Simulation summary

Compound, Case, Theory, Mean bond length of Hf (inside a domain) [Å], Mean bond length of Hf (at the wall) [Å], Mean bond length of Hf (at the moving wall's transition state) [Å]
(100) 180° DW in polar Pca21-phase HfO2, "tetragonal pattern unchanged across the wall, polar layers lined up, nonpolar axes a and b strained by +1.5% and 0%, respectively", r2SCAN+rVV10, 2.151, 2.147, 2.159